Q: What does DD-PBE0 on HSE06 geometries give for Cr on Hf's site in HfZrO4 [Pc] (polar orthorhombic phase, Hf and Zr in alternate (001) planes, charge -2, spin 2, about C1 symmetry, nucleus: Zr with 7 O at 2.05 to 2.24 Å, 3.39 Å from the atom with the most spin) (remark: not checked against measurements)?
A: The quadrupole coupling eQVzz/h of ⁹¹Zr is -20.6 MHz.

Q: What does LAK on r²SCAN geometries give for a Ga atom (with a share of the trapped electrons; neighbours O at 1.88, 1.91 and 1.96 Å; nearest metal In at 2.65 Å; 3.05 Å from the defect) at interstitial H (charge -1; as a hydroxyl; nearest metals Ga at 2.4 Å, Zn at 2.6 Å, In at 2.8 Å, Ga at 3.0 Å and Ga at 3.1 Å) in a-In–Ga–Zn–O with cation ratio In:Ga:Zn = 2:3:1 (remark: such values missed their lab check; a learned potential made the glass; metals trap two of the electrons, and in HSE06 such forms are almost never as stable as charge +1; includes a lasting rearrangement of the glass; the sign means little, as η is near 1)?
A: The quadrupole coupling C_Q of ⁷¹Ga is -29.6 MHz and the field-gradient asymmetry η is 0.88.

Q: What does harmonic transition-state theory on RPBE//rev-vdW-DF2 give for Ir(hfac)(CO)₂* → Ir(hfac)(CO)* + CO* on Ir(111) with 15.5 Zn atoms nm⁻² preadsorbed (1.61 nm² cell, hfac: hexafluoroacetylacetonate) (remark: may be too fast, as any rise to the separated fragments isn't counted)?
A: The log10 of the reaction probability per collision from the gas (300 °C) is -28.1.

Task: estimate the LDA on r²SCAN+rVV10 geometries result for a polar Pca2_1 Hf₀.₅Zr₀.₅O₂(001) slab between the O faces of two RuO₂(100) electrodes shorted together (8 cation planes thick, ordered alloy, rutile RuO2 strained to fit the film, abrupt single-domain model, polarization counted from cubic fluorite, with 1/2 O removed and 1/2 F added for each outermost cation at its top interface, polarized toward the top interface) (remark: the same calculation in HSE06 missed its lab check; an electrode reconstructed).
Answer: electron barrier (interface that the polarization points away from) 3.07 eV, electron barrier (interface that the polarization points toward) 1.82 eV, hole barrier (interface that the polarization points away from) 0.91 eV and hole barrier (interface that the polarization points toward) 2.16 eV

Q: What does optB86b-vdW on r²SCAN geometries give for vacancy-mediated lithium diffusion in cubic niobium(IV) carbide [#225] (on the Nb sublattice, in a pair with one Nb vacancy) (remark: not checked against measurements; activation energies built on it missed their lab check)?
A: The migration barrier (in all three dimensions) is 4.43 eV and the top of the highest hop in which the guest moves (above the lowest guest-vacancy pair) is 1.85 eV.

Task: estimate the binary-encounter-Bethe (BEB) theory on G0W0 levels//ωB97X-D3(BJ) result for gaseous GeFBr2 (name: dibromofluorogermyl radical) (remark: not checked against measurements).
Answer: total electron-impact ionization cross section at 10 eV 0.0177 Å², total electron-impact ionization cross section at 12 eV 0.389 Å², total electron-impact ionization cross section at 15 eV 2.18 Å², total electron-impact ionization cross section at 20 eV 5.18 Å², total electron-impact ionization cross section at 30 eV 9.03 Å² and total electron-impact ionization cross section at 50 eV 11.9 Å²

Task: estimate the DFT-HSE06 result for the sulfur–vacancy pair in cubic carbon [#227] (charge -1, spin 1/2, about D3d symmetry, nucleus: C with 4 C at 1.53 to 1.55 Å, 4.08 Å from the atom with the most spin, mean of 12 alike).
Answer: principal ¹³C hyperfine value (smallest in size) 3.83 MHz, principal ¹³C hyperfine value (middle in size) 3.91 MHz, principal ¹³C hyperfine value (largest in size) 5.12 MHz and core-polarization part of the isotropic ¹³C hyperfine coupling -0.29 MHz

Task: estimate the r²SCAN+rVV10 result for a surface O atom (bonded to Hf, and to P of the adsorbate; 0.1 Å above the adsorbate-free surface's top heavy atom) beside reacted PCl3 (split into Cl2P (on Hf and O) and Cl (on Hf)) on hydroxylated monoclinic HfO2(-111), with 2.3 terminal OH and 2.3 bridging OH per nm² (coverage 0.76 per nm²) (remark: other products may be lower).
Answer: bond length O-Hf 2.11 Å and bond length O-P (to the adsorbate) 1.54 Å